Computed values

| Compound | Space group | Method | Remark | Formation energy referenced to the Fm3̄m phases of PbTe and HgTe [meV/atom] |
|---|---|---|---|---|
| HgPb3Te4 | Pm-3m | DFT-PBEsol | doubtful: the cell and its end members may not have kept one structure | 35.95 |